DFT results

InGaZnO$_4$ (amorphous, low density, 5.53 g/cm³), O atom (bonded to 2 Ga and 1 Zn; 2.50 Å from the defect) at interstitial H (charge +1; as a hydroxyl; nearest metals In at 2.5 Å, Zn at 2.6 Å, Zn at 2.8 Å, Ga at 2.9 Å and Zn at 3.2 Å) by DFT (r2SCAN) (remark: not checked against measurements; a learned potential made the glass; without the cell's charged background, about 0.2 eV higher per unit of positive charge; with the core hole its sign may differ) => ΔE$_B$(O 1s, initial state) with respect to the pristine-film O average 0.21 eV, initial-state contribution to the O 1s binding energy shift, referenced to the same atom with no defect present 0.08 eV